Computed values

Q: What does r2SCAN+rVV10 give for MgBe2Cl6 [No. 5]?
A: The formation energy is -1.83 eV per atom.